## W(110), with half a layer of O in threefold hollows (2×1), HfCl4 adsorbed on a full inhibitor layer of butanethiol (bound by BuSH → C4H9S* + ½ H2; 5.3 per nm²), less one molecule per cell,, 1.70 nm² cell
transition-state theory on rev-vdW-DF2//r²SCAN+rVV10 results
remark: not checked against measurements; the adsorbed precursor has a lower state, perhaps behind a barrier; the reference layer relaxed to a lower form; with estimated vibrations
log10 of the molecular desorption rate constant in s⁻¹ at 150 °C: 12.6

## α-cristobalite SiO2(101) with 4.9 single silanols per nm², tricarbonyl(trimethylenemethane)ruthenium adsorbed on a full inhibitor layer of (dimethylamino)trimethylsilane (bound by SiMe3(NMe2) + H* → SiC3H9* + C2H7N; 2.5 per nm²), 1.63 nm² cell
transition-state theory on HSE06-D3(BJ)//r²SCAN+rVV10 results
remark: not checked against measurements; with estimated vibrations
log10 of the molecular desorption rate constant in s⁻¹ at 150 °C: 12.8

## H-terminated 4H-SiC(0001) (one H per surface Si atom), tetrakis(tert-butoxo)hafnium adsorbed, slab cell with a surface area of 1.56 nm²
transition-state theory on r²SCAN+rVV10 results
remark: not checked against measurements; on the hexagonally stacked one of this polytype's two terraces
log10 of the molecular desorption rate constant in s⁻¹ at 150 °C: 11.9

## bare TiN(100) surface, H2 adsorbed on a full inhibitor layer of HCOOH (bound by HCOOH → CHO2* + ½ H2; 5.6 per nm²), slab cell with a surface area of 1.78 nm²
transition-state theory on rev-vdW-DF2//r²SCAN+rVV10 results
remark: r2SCAN+rVV10 missed its lab check on layers' densities and losses
log10 of the molecular desorption rate constant in s⁻¹ at 150 °C: 12.8
log10 of the molecular desorption rate constant in s⁻¹ at 250 °C: 12.8
log10 of the molecular desorption rate constant in s⁻¹ at 350 °C: 12.8
log10 of the molecular desorption rate constant in s⁻¹ at 450 °C: 12.7

## bare Cu(111) surface, Co(CO)3(NO) adsorbed on a full inhibitor layer of butanethiol (bound by BuSH → C4H9S* + ½ H2; 6.1 per nm²), less one molecule per cell,, slab cell with a surface area of 1.48 nm²
transition-state theory on optB88-vdW//r²SCAN+rVV10 results
remark: not checked against measurements; with estimated vibrations
log10 of the molecular desorption rate constant in s⁻¹ at 150 °C: 10.4
log10 of the molecular desorption rate constant in s⁻¹ at 250 °C: 11.6
log10 of the molecular desorption rate constant in s⁻¹ at 350 °C: 12.4

## silicon (100) surface, 2×1 dimer reconstruction, with one hydrogen atom on each dimer atom, tetraisopropoxohafnium adsorbed, slab cell with a surface area of 2.36 nm²
transition-state theory on rev-vdW-DF2//r²SCAN+rVV10 results
remark: not checked against measurements
log10 of the molecular desorption rate constant in s⁻¹ at 150 °C: 11.8

## Cu2O(100) with 5.6 bridging OH/nm² standing in for copper's native oxide, carrying the product of the reaction O-H* + MoF6 → O-MoF5* + HF, H2 adsorbed, slab cell with a surface area of 1.43 nm²
transition-state theory on rev-vdW-DF2//r²SCAN+rVV10 results
remark: not checked against measurements; the precursor's own reaction is doubtful
log10 of the molecular desorption rate constant in s⁻¹ at 250 °C: 13.0
log10 of the molecular desorption rate constant in s⁻¹ at 350 °C: 12.9
log10 of the molecular desorption rate constant in s⁻¹ at 450 °C: 12.8

## amorphous HfO2 with 6.7 OH per nm², tetrakis(dimethylamido)hafnium adsorbed on a full inhibitor layer of 1,2,4-triazole (bound by triazole + OH* → C2H2N3* + H2O; 4.2 per nm²), less one molecule per cell,, 1.19 nm² cell
transition-state theory on ωB97M-V//r²SCAN+rVV10 results
remark: not checked against measurements; one patch of a glass that a learned potential made; with estimated vibrations
log10 of the molecular desorption rate constant in s⁻¹ at 150 °C: 9.5
log10 of the molecular desorption rate constant in s⁻¹ at 250 °C: 12.4